DFT results

According to DFT-PBEsol, Pd3CuO6 (space group R3) has an average DOS within approximately ±0.4 eV of the Fermi level of 0.538 states/eV per atom. At the DFT-PBEsol level, the Au(Zn) defect in cubic PdAgZnIn (space group F4̄3m) (1 in 8) shows an average DOS within approximately ±0.4 eV of the Fermi level of 0.292 states/eV per atom.